First-principles data

With HSE12s, we obtain for MoN (P63/mmc) (+0.5% uniaxial strain along [0001]) (remark: without LO-TO splitting) a highest zone-center phonon of 655 cm-1.